Relaxed structures from a DFT study of the etch step *NH2 + *NH → *N + NH3(g) (NH3 forming from NH2 and a neighbouring NH; once the site has reacted with 3 HBr) on bare β-Mo2N(001)

They can include metastable forms and reference structures, such as a clean host or a free molecule. Learned potentials proposed many of the starting structures, and made any amorphous part.

A slab (BrHMo64N32, net moment 0.1 μB), relaxed in r2SCAN+rVV10 with the first 48 atoms held:
98
Lattice="12.0144 0 0 0 12.0144 0 0 0 20" pbc="T T F"
Mo 3.004 0 6
Mo 9.011 0 6
Mo 0 3.004 6
Mo 6.007 3.004 6
Mo 3.004 6.007 6
Mo 9.011 6.007 6
Mo 0 9.011 6
Mo 6.007 9.011 6
N 4.505 1.502 6.111
N 10.513 1.502 6.111
N 1.502 4.505 6.111
N 7.509 4.505 6.111
N 4.505 7.509 6.111
N 10.513 7.509 6.111
N 1.502 10.513 6.111
N 7.509 10.513 6.111
Mo 0 0 6.221
Mo 6.007 0 6.221
Mo 3.004 3.004 6.221
Mo 9.011 3.004 6.221
Mo 0 6.007 6.221
Mo 6.007 6.007 6.221
Mo 3.004 9.011 6.221
Mo 9.011 9.011 6.221
Mo 1.502 1.502 7.975
Mo 7.509 1.502 7.975
Mo 4.505 4.505 7.975
Mo 10.513 4.505 7.975
Mo 1.502 7.509 7.975
Mo 7.509 7.509 7.975
Mo 4.505 10.513 7.975
Mo 10.513 10.513 7.975
N 3.004 0 8.085
N 9.011 0 8.085
N 0 3.004 8.085
N 6.007 3.004 8.085
N 3.004 6.007 8.085
N 9.011 6.007 8.085
N 0 9.011 8.085
N 6.007 9.011 8.085
Mo 4.505 1.502 8.196
Mo 10.513 1.502 8.196
Mo 1.502 4.505 8.196
Mo 7.509 4.505 8.196
Mo 4.505 7.509 8.196
Mo 10.513 7.509 8.196
Mo 1.502 10.513 8.196
Mo 7.509 10.513 8.196
Mo 0.005 0.006 10.135
N 1.506 1.5 10.117
N 7.514 1.498 10.07
Mo 3.014 3.028 10.111
Mo 9.003 3.016 10.142
N 4.51 4.515 10.059
N 10.507 4.503 10.061
N 1.502 7.507 10.069
N 7.492 7.493 10.073
N 4.507 10.512 10.076
N 10.506 10.503 10.104
Mo 6.017 -0.001 10.18
Mo 0.005 5.999 10.165
Mo 5.994 6.006 10.191
Mo 3.017 9 10.151
Mo 8.996 9.001 10.171
Mo 9.021 0 10.3
Mo 0.008 3.001 10.275
Mo 6.008 3 10.301
Mo 3.026 6.031 10.302
Mo 9.021 5.995 10.306
Mo 0.011 9.03 10.3
Mo 5.998 9.001 10.309
Mo 2.969 12.008 10.308
Mo 10.55 1.406 11.925
Mo 4.5 1.508 11.946
Mo 1.472 4.452 11.959
Mo 7.515 4.491 11.97
Mo 4.504 7.512 11.974
Mo 10.501 7.522 11.953
Mo 7.519 10.502 11.957
Mo 1.413 10.603 11.951
Mo 1.318 1.453 12.144
Mo 7.457 1.504 12.059
Mo 4.564 4.521 12.055
Mo 10.585 4.477 12.073
Mo 1.549 7.535 12.054
Mo 7.557 7.514 12.061
Mo 4.504 10.51 12.062
Mo 10.599 10.587 12.099
N 3.016 2.965 12.198
N 9.03 2.979 12.275
N 0.01 6.06 12.301
N 2.985 9.058 12.335
N 9.048 9.057 12.344
N 6.032 6.035 12.366
N 6.006 11.995 12.367
N 11.991 11.989 13.005
H 11.966 0.021 14.031
Br 0.33 3.264 14.144

A slab (BrHMo64N32, net moment 0.1 μB), relaxed in r2SCAN+rVV10 with the first 48 atoms held:
98
Lattice="12.0144 0 0 0 12.0144 0 0 0 20" pbc="T T F"
Mo 3.004 0 6
Mo 9.011 0 6
Mo 0 3.004 6
Mo 6.007 3.004 6
Mo 3.004 6.007 6
Mo 9.011 6.007 6
Mo 0 9.011 6
Mo 6.007 9.011 6
N 4.505 1.502 6.111
N 10.513 1.502 6.111
N 1.502 4.505 6.111
N 7.509 4.505 6.111
N 4.505 7.509 6.111
N 10.513 7.509 6.111
N 1.502 10.513 6.111
N 7.509 10.513 6.111
Mo 0 0 6.221
Mo 6.007 0 6.221
Mo 3.004 3.004 6.221
Mo 9.011 3.004 6.221
Mo 0 6.007 6.221
Mo 6.007 6.007 6.221
Mo 3.004 9.011 6.221
Mo 9.011 9.011 6.221
Mo 1.502 1.502 7.975
Mo 7.509 1.502 7.975
Mo 4.505 4.505 7.975
Mo 10.513 4.505 7.975
Mo 1.502 7.509 7.975
Mo 7.509 7.509 7.975
Mo 4.505 10.513 7.975
Mo 10.513 10.513 7.975
N 3.004 0 8.085
N 9.011 0 8.085
N 0 3.004 8.085
N 6.007 3.004 8.085
N 3.004 6.007 8.085
N 9.011 6.007 8.085
N 0 9.011 8.085
N 6.007 9.011 8.085
Mo 4.505 1.502 8.196
Mo 10.513 1.502 8.196
Mo 1.502 4.505 8.196
Mo 7.509 4.505 8.196
Mo 4.505 7.509 8.196
Mo 10.513 7.509 8.196
Mo 1.502 10.513 8.196
Mo 7.509 10.513 8.196
N 1.509 1.507 10.105
N 7.509 1.504 10.06
Mo 8.997 3.011 10.143
N 4.52 4.52 10.073
N 10.514 4.499 10.071
N 1.501 7.506 10.076
N 7.497 7.502 10.058
Mo 8.985 9 10.111
N 4.505 10.51 10.068
N 10.512 10.506 10.117
Mo 12.008 12.009 10.135
Mo 3.014 3.017 10.172
Mo 0.001 5.998 10.18
Mo 6.009 6.02 10.192
Mo 3.015 8.998 10.151
Mo 6.014 12.008 10.164
Mo 6.018 2.992 10.306
Mo 12.012 2.991 10.299
Mo 3.011 6.014 10.309
Mo 9.013 6.004 10.302
Mo 0.003 9.042 10.308
Mo 5.982 8.987 10.302
Mo 2.983 12.002 10.3
Mo 9.01 12.004 10.276
Mo 10.609 1.463 11.924
Mo 10.504 7.513 11.947
Mo 1.41 10.601 11.949
Mo 4.492 1.511 11.954
Mo 1.511 4.494 11.956
Mo 7.522 4.499 11.97
Mo 4.5 7.508 11.973
Mo 7.561 10.542 11.96
Mo 1.428 1.413 12.1
Mo 7.539 1.434 12.072
Mo 4.5 4.455 12.062
Mo 10.511 4.555 12.058
Mo 1.504 7.509 12.062
Mo 7.491 7.452 12.056
Mo 4.479 10.463 12.054
Mo 10.561 10.696 12.144
N 9.049 8.998 12.197
N 2.955 2.966 12.346
N 9.036 2.984 12.276
N 2.956 9.029 12.335
N 5.955 12.006 12.299
N 0.018 6.009 12.367
N 5.979 5.983 12.366
N 0.023 0.022 13.006
H 11.991 0.048 14.032
Br 8.753 11.679 14.148

A slab (BrHMo64N32, net moment 0.1 μB), relaxed in r2SCAN+rVV10 with the first 48 atoms held:
98
Lattice="12.0144 0 0 0 12.0144 0 0 0 20" pbc="T T F"
Mo 3.004 0 6
Mo 9.011 0 6
Mo 0 3.004 6
Mo 6.007 3.004 6
Mo 3.004 6.007 6
Mo 9.011 6.007 6
Mo 0 9.011 6
Mo 6.007 9.011 6
N 4.505 1.502 6.111
N 10.513 1.502 6.111
N 1.502 4.505 6.111
N 7.509 4.505 6.111
N 4.505 7.509 6.111
N 10.513 7.509 6.111
N 1.502 10.513 6.111
N 7.509 10.513 6.111
Mo 0 0 6.221
Mo 6.007 0 6.221
Mo 3.004 3.004 6.221
Mo 9.011 3.004 6.221
Mo 0 6.007 6.221
Mo 6.007 6.007 6.221
Mo 3.004 9.011 6.221
Mo 9.011 9.011 6.221
Mo 1.502 1.502 7.975
Mo 7.509 1.502 7.975
Mo 4.505 4.505 7.975
Mo 10.513 4.505 7.975
Mo 1.502 7.509 7.975
Mo 7.509 7.509 7.975
Mo 4.505 10.513 7.975
Mo 10.513 10.513 7.975
N 3.004 0 8.085
N 9.011 0 8.085
N 0 3.004 8.085
N 6.007 3.004 8.085
N 3.004 6.007 8.085
N 9.011 6.007 8.085
N 0 9.011 8.085
N 6.007 9.011 8.085
Mo 4.505 1.502 8.196
Mo 10.513 1.502 8.196
Mo 1.502 4.505 8.196
Mo 7.509 4.505 8.196
Mo 4.505 7.509 8.196
Mo 10.513 7.509 8.196
Mo 1.502 10.513 8.196
Mo 7.509 10.513 8.196
N 1.509 1.508 10.105
N 7.509 1.502 10.062
Mo 9.001 3.012 10.147
N 4.522 4.521 10.074
N 10.514 4.5 10.071
N 1.502 7.506 10.074
N 7.497 7.504 10.058
Mo 3.015 8.997 10.149
Mo 8.987 9.001 10.099
N 4.503 10.51 10.068
N 10.513 10.508 10.117
Mo 12.007 12.008 10.137
Mo 3.014 3.017 10.172
Mo 0.004 5.998 10.179
Mo 6.011 6.021 10.194
Mo 6.011 12.005 10.166
Mo 6.017 2.992 10.306
Mo 12.009 2.988 10.298
Mo 3.011 6.013 10.309
Mo 9.013 6.006 10.301
Mo 0.003 9.042 10.308
Mo 5.984 8.99 10.302
Mo 2.981 12.002 10.301
Mo 9.007 12.004 10.281
Mo 10.612 1.462 11.923
Mo 10.506 7.51 11.946
Mo 4.492 1.511 11.955
Mo 1.511 4.493 11.958
Mo 7.521 4.501 11.968
Mo 4.5 7.509 11.973
Mo 7.567 10.545 11.962
Mo 1.412 10.599 11.951
Mo 1.424 1.412 12.1
Mo 7.524 1.458 12.066
Mo 4.497 4.459 12.063
Mo 10.502 4.548 12.058
Mo 1.502 7.509 12.061
Mo 7.487 7.451 12.055
Mo 4.484 10.47 12.054
Mo 10.56 10.694 12.15
N 9.049 8.992 12.181
N 2.956 2.965 12.344
N 9.036 2.979 12.289
N 2.958 9.031 12.332
N 5.965 12.01 12.305
N 0.017 6.004 12.364
N 5.979 5.982 12.37
N 0.028 0.017 13.01
H 11.998 0.044 14.035
Br 8.805 11.554 14.179

A slab (Br2H2Mo64N32, net moment 0.2 μB), relaxed in r2SCAN+rVV10 with the first 48 atoms held:
100
Lattice="12.0144 0 0 0 12.0144 0 0 0 20" pbc="T T F"
Mo 3.004 0 6
Mo 9.011 0 6
Mo 0 3.004 6
Mo 6.007 3.004 6
Mo 3.004 6.007 6
Mo 9.011 6.007 6
Mo 0 9.011 6
Mo 6.007 9.011 6
N 4.505 1.502 6.111
N 10.513 1.502 6.111
N 1.502 4.505 6.111
N 7.509 4.505 6.111
N 4.505 7.509 6.111
N 10.513 7.509 6.111
N 1.502 10.513 6.111
N 7.509 10.513 6.111
Mo 0 0 6.221
Mo 6.007 0 6.221
Mo 3.004 3.004 6.221
Mo 9.011 3.004 6.221
Mo 0 6.007 6.221
Mo 6.007 6.007 6.221
Mo 3.004 9.011 6.221
Mo 9.011 9.011 6.221
Mo 1.502 1.502 7.975
Mo 7.509 1.502 7.975
Mo 4.505 4.505 7.975
Mo 10.513 4.505 7.975
Mo 1.502 7.509 7.975
Mo 7.509 7.509 7.975
Mo 4.505 10.513 7.975
Mo 10.513 10.513 7.975
N 3.004 0 8.085
N 9.011 0 8.085
N 0 3.004 8.085
N 6.007 3.004 8.085
N 3.004 6.007 8.085
N 9.011 6.007 8.085
N 0 9.011 8.085
N 6.007 9.011 8.085
Mo 4.505 1.502 8.196
Mo 10.513 1.502 8.196
Mo 1.502 4.505 8.196
Mo 7.509 4.505 8.196
Mo 4.505 7.509 8.196
Mo 10.513 7.509 8.196
Mo 1.502 10.513 8.196
Mo 7.509 10.513 8.196
N 1.497 1.483 10.121
N 7.497 1.497 10.078
N 4.495 4.502 10.083
N 10.505 4.495 10.08
N 1.501 7.52 10.086
N 7.517 7.52 10.086
N 4.512 10.506 10.06
N 10.532 10.534 10.1
Mo 6.004 12.005 10.058
Mo 2.988 3.002 10.209
Mo 8.973 3.009 10.198
Mo 0.002 6.011 10.171
Mo 6.005 6.007 10.159
Mo 3.031 9.01 10.198
Mo 9.001 9.032 10.201
Mo 3.032 0.038 10.269
Mo 12.005 0.001 10.298
Mo 0.006 3.013 10.3
Mo 6.014 2.996 10.306
Mo 2.994 6.004 10.298
Mo 8.995 5.994 10.296
Mo 5.984 8.995 10.29
Mo 11.973 9.001 10.299
Mo 8.977 11.961 10.253
Mo 10.656 1.5 11.873
Mo 4.511 7.493 11.949
Mo 1.53 10.514 11.856
Mo 4.502 1.47 11.952
Mo 1.491 4.531 11.953
Mo 7.49 4.509 11.958
Mo 10.528 7.534 11.952
Mo 7.512 10.574 11.966
N 5.991 0.016 12.135
Mo 7.698 1.538 12.082
Mo 1.657 1.588 12.12
Mo 4.53 4.528 12.066
Mo 10.474 4.551 12.058
Mo 1.446 7.497 12.067
Mo 7.443 7.452 12.069
Mo 10.274 10.373 12.088
Mo 4.356 10.471 12.071
N 3.073 3.131 12.408
N 9.031 3.098 12.387
N 5.987 5.988 12.388
N 11.99 6.001 12.374
N 8.888 8.841 12.401
N 2.987 8.893 12.369
N 11.986 1.585 13.549
Br 2.793 11.823 13.971
Br 8.809 11.765 14.036
H 11.985 0.753 14.137
H 11.905 2.394 14.157

A slab (Br2H2Mo64N32), relaxed in r2SCAN+rVV10 with the first 48 atoms held:
100
Lattice="12.0144 0 0 0 12.0144 0 0 0 20" pbc="T T F"
Mo 3.004 0 6
Mo 9.011 0 6
Mo 0 3.004 6
Mo 6.007 3.004 6
Mo 3.004 6.007 6
Mo 9.011 6.007 6
Mo 0 9.011 6
Mo 6.007 9.011 6
N 4.505 1.502 6.111
N 10.513 1.502 6.111
N 1.502 4.505 6.111
N 7.509 4.505 6.111
N 4.505 7.509 6.111
N 10.513 7.509 6.111
N 1.502 10.513 6.111
N 7.509 10.513 6.111
Mo 0 0 6.221
Mo 6.007 0 6.221
Mo 3.004 3.004 6.221
Mo 9.011 3.004 6.221
Mo 0 6.007 6.221
Mo 6.007 6.007 6.221
Mo 3.004 9.011 6.221
Mo 9.011 9.011 6.221
Mo 1.502 1.502 7.975
Mo 7.509 1.502 7.975
Mo 4.505 4.505 7.975
Mo 10.513 4.505 7.975
Mo 1.502 7.509 7.975
Mo 7.509 7.509 7.975
Mo 4.505 10.513 7.975
Mo 10.513 10.513 7.975
N 3.004 0 8.085
N 9.011 0 8.085
N 0 3.004 8.085
N 6.007 3.004 8.085
N 3.004 6.007 8.085
N 9.011 6.007 8.085
N 0 9.011 8.085
N 6.007 9.011 8.085
Mo 4.505 1.502 8.196
Mo 10.513 1.502 8.196
Mo 1.502 4.505 8.196
Mo 7.509 4.505 8.196
Mo 4.505 7.509 8.196
Mo 10.513 7.509 8.196
Mo 1.502 10.513 8.196
Mo 7.509 10.513 8.196
N 1.491 1.478 10.094
N 7.495 1.503 10.066
N 4.494 4.501 10.084
N 10.509 4.493 10.079
N 1.504 7.519 10.076
N 7.514 7.513 10.079
N 4.51 10.503 10.062
N 10.513 10.532 10.122
Mo 6.01 11.999 10.075
Mo 2.988 3.009 10.195
Mo 8.964 3.005 10.205
Mo 0.004 6.004 10.17
Mo 6.007 6.009 10.157
Mo 3.039 8.996 10.181
Mo 9.014 9.018 10.204
Mo 3.017 0.032 10.29
Mo 0.012 3.007 10.3
Mo 6.018 3.003 10.3
Mo 3.001 6.003 10.298
Mo 9.018 6.004 10.295
Mo 5.986 8.985 10.295
Mo 11.996 8.997 10.294
Mo 0.011 12.001 10.284
Mo 8.995 11.986 10.274
Mo 4.512 1.476 11.949
Mo 10.601 1.551 11.855
Mo 1.501 4.516 11.947
Mo 1.366 10.5 11.894
Mo 7.501 4.522 11.965
Mo 4.514 7.496 11.956
Mo 10.525 7.491 11.951
Mo 7.527 10.573 11.962
Mo 7.651 1.499 12.084
Mo 1.682 1.609 12.083
Mo 4.544 4.512 12.069
Mo 10.486 4.554 12.058
Mo 1.527 7.472 12.055
Mo 7.48 7.466 12.064
Mo 10.359 10.42 12.13
Mo 4.382 10.46 12.051
N 5.962 0.003 12.177
N 3.097 3.109 12.416
N 9.008 3.085 12.371
N 0.009 5.996 12.367
N 5.996 6.005 12.376
N 8.94 8.867 12.384
N 2.981 8.952 12.38
N 0.018 10.456 13.559
Br 0.004 1.798 14.124
H -0.001 11.292 14.142
Br 8.68 11.795 14.053
H 0.085 9.647 14.169

A slab (Br3H3Mo64N32, net moment 0.2 μB), relaxed in r2SCAN+rVV10 with the first 48 atoms held:
102
Lattice="12.0144 0 0 0 12.0144 0 0 0 20" pbc="T T F"
Mo 3.004 0 6
Mo 9.011 0 6
Mo 0 3.004 6
Mo 6.007 3.004 6
Mo 3.004 6.007 6
Mo 9.011 6.007 6
Mo 0 9.011 6
Mo 6.007 9.011 6
N 4.505 1.502 6.111
N 10.513 1.502 6.111
N 1.502 4.505 6.111
N 7.509 4.505 6.111
N 4.505 7.509 6.111
N 10.513 7.509 6.111
N 1.502 10.513 6.111
N 7.509 10.513 6.111
Mo 0 0 6.221
Mo 6.007 0 6.221
Mo 3.004 3.004 6.221
Mo 9.011 3.004 6.221
Mo 0 6.007 6.221
Mo 6.007 6.007 6.221
Mo 3.004 9.011 6.221
Mo 9.011 9.011 6.221
Mo 1.502 1.502 7.975
Mo 7.509 1.502 7.975
Mo 4.505 4.505 7.975
Mo 10.513 4.505 7.975
Mo 1.502 7.509 7.975
Mo 7.509 7.509 7.975
Mo 4.505 10.513 7.975
Mo 10.513 10.513 7.975
N 3.004 0 8.085
N 9.011 0 8.085
N 0 3.004 8.085
N 6.007 3.004 8.085
N 3.004 6.007 8.085
N 9.011 6.007 8.085
N 0 9.011 8.085
N 6.007 9.011 8.085
Mo 4.505 1.502 8.196
Mo 10.513 1.502 8.196
Mo 1.502 4.505 8.196
Mo 7.509 4.505 8.196
Mo 4.505 7.509 8.196
Mo 10.513 7.509 8.196
Mo 1.502 10.513 8.196
Mo 7.509 10.513 8.196
Mo 6.006 12.012 9.997
N 1.492 1.481 10.125
N 7.492 1.502 10.072
N 4.493 4.503 10.078
N 10.501 4.481 10.069
Mo 6.013 6.016 10.127
N 1.495 7.506 10.083
N 7.517 7.519 10.075
Mo 3.045 8.98 10.096
N 4.507 10.498 10.102
N 10.521 10.538 10.117
Mo 2.997 3.005 10.211
Mo 8.971 3 10.214
Mo 0.009 6.002 10.15
Mo 9.015 9.022 10.196
Mo 3.02 0.034 10.267
Mo 11.997 0.026 10.293
Mo 0.02 3.009 10.297
Mo 6.033 3.02 10.297
Mo 3.015 6.028 10.289
Mo 9.012 5.999 10.293
Mo 0.016 9.037 10.295
Mo 5.967 8.994 10.297
Mo 8.991 11.98 10.266
Mo 4.498 1.436 11.938
Mo 10.605 1.526 11.862
Mo 1.477 4.533 11.946
Mo 10.53 7.484 11.942
Mo 1.439 10.387 11.896
Mo 7.527 10.58 11.943
Mo 7.484 4.534 11.965
Mo 10.504 4.564 12.046
Mo 4.431 7.601 11.958
Mo 7.692 1.542 12.083
Mo 1.731 1.646 12.118
Mo 4.579 4.563 12.058
Mo 7.495 7.463 12.056
Mo 1.611 7.556 12.065
Mo 4.265 10.446 12.119
Mo 10.355 10.408 12.117
N 5.995 12.001 12.056
N 0.042 6.054 12.338
N 9.027 3.13 12.376
N 3.125 3.192 12.394
N 5.979 6.073 12.35
N 8.948 8.867 12.38
N 2.996 8.942 13.002
N 0.027 10.416 13.535
H 2.976 8.989 14.028
Br 8.642 11.827 14.044
Br 3.384 0.225 14.064
Br 11.98 1.922 14.104
H 0.038 11.276 14.083
H 0.058 9.636 14.184

A slab (Br3H3Mo64N32, net moment 0.1 μB), relaxed in r2SCAN+rVV10 with the first 48 atoms held:
102
Lattice="12.0144 0 0 0 12.0144 0 0 0 20" pbc="T T F"
Mo 3.004 0 6
Mo 9.011 0 6
Mo 0 3.004 6
Mo 6.007 3.004 6
Mo 3.004 6.007 6
Mo 9.011 6.007 6
Mo 0 9.011 6
Mo 6.007 9.011 6
N 4.505 1.502 6.111
N 10.513 1.502 6.111
N 1.502 4.505 6.111
N 7.509 4.505 6.111
N 4.505 7.509 6.111
N 10.513 7.509 6.111
N 1.502 10.513 6.111
N 7.509 10.513 6.111
Mo 0 0 6.221
Mo 6.007 0 6.221
Mo 3.004 3.004 6.221
Mo 9.011 3.004 6.221
Mo 0 6.007 6.221
Mo 6.007 6.007 6.221
Mo 3.004 9.011 6.221
Mo 9.011 9.011 6.221
Mo 1.502 1.502 7.975
Mo 7.509 1.502 7.975
Mo 4.505 4.505 7.975
Mo 10.513 4.505 7.975
Mo 1.502 7.509 7.975
Mo 7.509 7.509 7.975
Mo 4.505 10.513 7.975
Mo 10.513 10.513 7.975
N 3.004 0 8.085
N 9.011 0 8.085
N 0 3.004 8.085
N 6.007 3.004 8.085
N 3.004 6.007 8.085
N 9.011 6.007 8.085
N 0 9.011 8.085
N 6.007 9.011 8.085
Mo 4.505 1.502 8.196
Mo 10.513 1.502 8.196
Mo 1.502 4.505 8.196
Mo 7.509 4.505 8.196
Mo 4.505 7.509 8.196
Mo 10.513 7.509 8.196
Mo 1.502 10.513 8.196
Mo 7.509 10.513 8.196
N 7.487 1.497 10.044
N 1.489 1.478 10.096
N 4.484 4.488 10.066
N 10.512 4.49 10.072
Mo 6.004 5.995 10.08
N 1.502 7.522 10.076
N 7.5 7.505 10.104
N 4.516 10.506 10.064
N 10.501 10.521 10.124
Mo 6.004 12.013 10.073
Mo 2.987 3.016 10.201
Mo 8.951 3.001 10.177
Mo 0.005 5.998 10.158
Mo 3.034 9.006 10.181
Mo 8.991 9.015 10.156
Mo 3.017 0.036 10.298
Mo 5.99 2.974 10.291
Mo 12.012 3.017 10.304
Mo 2.995 6.003 10.296
Mo 9.002 6.001 10.262
Mo 5.996 8.98 10.305
Mo 11.986 8.995 10.291
Mo 0.005 12.004 10.275
Mo 8.986 11.974 10.274
Mo 10.585 1.547 11.861
Mo 4.518 7.495 11.947
Mo 10.449 7.611 11.897
Mo 1.351 10.498 11.898
Mo 4.508 1.47 11.958
Mo 1.492 4.532 11.958
Mo 4.529 4.502 12.05
Mo 7.528 4.56 11.959
Mo 7.615 10.481 12.035
Mo 7.612 1.463 12.062
Mo 1.66 1.616 12.087
Mo 10.453 4.628 12.076
Mo 1.57 7.464 12.054
Mo 7.659 7.521 12.123
Mo 10.356 10.421 12.137
Mo 4.386 10.466 12.054
N 6.01 6.06 12.207
N 5.968 11.988 12.178
N 9.017 3.04 12.284
N 12.007 6.054 12.325
N 3.09 3.109 12.413
N 2.978 8.973 12.382
N 8.932 8.946 13.02
N 0.009 10.413 13.582
H 8.918 8.923 14.046
Br 12.01 1.806 14.119
Br 8.752 5.717 14.126
Br 8.643 11.949 14.068
H 0.096 9.605 14.192
H 0.005 11.248 14.166

A slab (Br3H3Mo64N32, net moment 0.1 μB), relaxed in r2SCAN+rVV10 with the first 48 atoms held:
102
Lattice="12.0144 0 0 0 12.0144 0 0 0 20" pbc="T T F"
Mo 3.004 0 6
Mo 9.011 0 6
Mo 0 3.004 6
Mo 6.007 3.004 6
Mo 3.004 6.007 6
Mo 9.011 6.007 6
Mo 0 9.011 6
Mo 6.007 9.011 6
N 4.505 1.502 6.111
N 10.513 1.502 6.111
N 1.502 4.505 6.111
N 7.509 4.505 6.111
N 4.505 7.509 6.111
N 10.513 7.509 6.111
N 1.502 10.513 6.111
N 7.509 10.513 6.111
Mo 0 0 6.221
Mo 6.007 0 6.221
Mo 3.004 3.004 6.221
Mo 9.011 3.004 6.221
Mo 0 6.007 6.221
Mo 6.007 6.007 6.221
Mo 3.004 9.011 6.221
Mo 9.011 9.011 6.221
Mo 1.502 1.502 7.975
Mo 7.509 1.502 7.975
Mo 4.505 4.505 7.975
Mo 10.513 4.505 7.975
Mo 1.502 7.509 7.975
Mo 7.509 7.509 7.975
Mo 4.505 10.513 7.975
Mo 10.513 10.513 7.975
N 3.004 0 8.085
N 9.011 0 8.085
N 0 3.004 8.085
N 6.007 3.004 8.085
N 3.004 6.007 8.085
N 9.011 6.007 8.085
N 0 9.011 8.085
N 6.007 9.011 8.085
Mo 4.505 1.502 8.196
Mo 10.513 1.502 8.196
Mo 1.502 4.505 8.196
Mo 7.509 4.505 8.196
Mo 4.505 7.509 8.196
Mo 10.513 7.509 8.196
Mo 1.502 10.513 8.196
Mo 7.509 10.513 8.196
Mo 6.011 12.001 10.03
N 1.494 1.481 10.091
N 7.493 1.5 10.073
N 4.49 4.511 10.076
N 10.504 4.478 10.069
Mo 0.004 5.994 10.145
Mo 6 6.029 10.136
N 1.493 7.504 10.071
N 7.522 7.512 10.067
Mo 3.061 8.962 10.102
N 4.505 10.501 10.115
N 10.524 10.542 10.105
Mo 2.981 3.021 10.188
Mo 8.975 2.995 10.208
Mo 9.016 9.025 10.194
Mo 3.004 0.009 10.298
Mo 11.994 0.027 10.267
Mo 0.016 3.012 10.297
Mo 6.018 3.007 10.298
Mo 2.974 5.986 10.285
Mo 9.003 6.006 10.293
Mo 5.969 8.983 10.27
Mo 11.996 9 10.284
Mo 8.99 11.985 10.263
Mo 4.523 1.48 11.94
Mo 10.628 1.515 11.857
Mo 1.493 4.538 11.948
Mo 10.519 7.493 11.947
Mo 1.485 10.415 11.891
Mo 7.539 10.577 11.947
Mo 7.497 4.517 11.96
Mo 10.478 4.574 12.047
Mo 1.561 7.533 12.049
Mo 4.461 7.622 12.019
N 5.953 0.002 12.099
Mo 7.666 1.548 12.086
Mo 1.69 1.618 12.077
Mo 4.553 4.479 12.057
Mo 7.392 7.502 12.074
Mo 4.316 10.351 12.126
Mo 10.38 10.422 12.106
N 0.031 6.031 12.339
N 5.962 5.991 12.297
N 8.95 8.87 12.335
N 3.086 3.108 12.414
N 9.037 3.102 12.372
N 2.883 8.956 12.967
N 0.056 10.437 13.512
H 2.922 8.958 13.994
Br 8.643 11.841 14.036
Br 0.023 1.773 14.128
Br 5.841 8.783 14.091
H 0.091 9.64 14.141
H 0.052 11.284 14.079

A slab (Br3H3Mo64N32, net moment 0.2 μB), relaxed in r2SCAN+rVV10 with the first 48 atoms held:
102
Lattice="12.0144 0 0 0 12.0144 0 0 0 22.5" pbc="T T F"
Mo 3.004 0 6
Mo 9.011 0 6
Mo 0 3.004 6
Mo 6.007 3.004 6
Mo 3.004 6.007 6
Mo 9.011 6.007 6
Mo 0 9.011 6
Mo 6.007 9.011 6
N 4.505 1.502 6.111
N 10.513 1.502 6.111
N 1.502 4.505 6.111
N 7.509 4.505 6.111
N 4.505 7.509 6.111
N 10.513 7.509 6.111
N 1.502 10.513 6.111
N 7.509 10.513 6.111
Mo 0 0 6.221
Mo 6.007 0 6.221
Mo 3.004 3.004 6.221
Mo 9.011 3.004 6.221
Mo 0 6.007 6.221
Mo 6.007 6.007 6.221
Mo 3.004 9.011 6.221
Mo 9.011 9.011 6.221
Mo 1.502 1.502 7.975
Mo 7.509 1.502 7.975
Mo 4.505 4.505 7.975
Mo 10.513 4.505 7.975
Mo 1.502 7.509 7.975
Mo 7.509 7.509 7.975
Mo 4.505 10.513 7.975
Mo 10.513 10.513 7.975
N 3.004 0 8.085
N 9.011 0 8.085
N 0 3.004 8.085
N 6.007 3.004 8.085
N 3.004 6.007 8.085
N 9.011 6.007 8.085
N 0 9.011 8.085
N 6.007 9.011 8.085
Mo 4.505 1.502 8.196
Mo 10.513 1.502 8.196
Mo 1.502 4.505 8.196
Mo 7.509 4.505 8.196
Mo 4.505 7.509 8.196
Mo 10.513 7.509 8.196
Mo 1.502 10.513 8.196
Mo 7.509 10.513 8.196
Mo 6.006 12.012 9.997
N 1.492 1.48 10.125
N 7.491 1.501 10.07
N 4.493 4.502 10.078
N 10.5 4.481 10.069
Mo 0.01 6.002 10.15
Mo 6.015 6.015 10.126
N 1.495 7.505 10.083
N 7.517 7.518 10.074
Mo 3.045 8.98 10.096
N 4.507 10.498 10.102
N 10.521 10.538 10.118
Mo 2.996 3.005 10.211
Mo 8.969 3.002 10.214
Mo 9.016 9.022 10.195
Mo 3.02 0.034 10.267
Mo 11.996 0.027 10.293
Mo 0.019 3.008 10.297
Mo 6.032 3.019 10.297
Mo 3.016 6.028 10.289
Mo 9.013 6 10.292
Mo 0.016 9.037 10.295
Mo 5.967 8.994 10.297
Mo 8.992 11.981 10.265
Mo 4.498 1.436 11.938
Mo 10.603 1.527 11.864
Mo 1.477 4.533 11.946
Mo 10.531 7.484 11.942
Mo 1.439 10.388 11.896
Mo 7.527 10.58 11.943
Mo 7.484 4.535 11.966
Mo 10.506 4.564 12.046
Mo 4.432 7.6 11.959
Mo 7.692 1.54 12.082
Mo 1.731 1.646 12.118
Mo 4.578 4.562 12.057
Mo 7.496 7.465 12.056
Mo 1.612 7.556 12.065
Mo 4.266 10.446 12.119
Mo 10.355 10.408 12.118
N 5.996 12.001 12.057
N 0.043 6.055 12.337
N 5.979 6.073 12.35
N 9.025 3.132 12.376
N 3.125 3.192 12.394
N 8.948 8.868 12.38
N 2.997 8.941 13.002
N 0.028 10.413 13.535
H 2.977 8.988 14.028
Br 8.644 11.828 14.043
Br 3.383 0.225 14.064
Br 11.98 1.923 14.104
H 0.039 11.273 14.083
H 0.058 9.633 14.184
